Computed values

- cubic titanium orthosilicate (No. 216): SCAN (remark: doubtful) hole mass (harmonic mean over directions) 1.671 m_e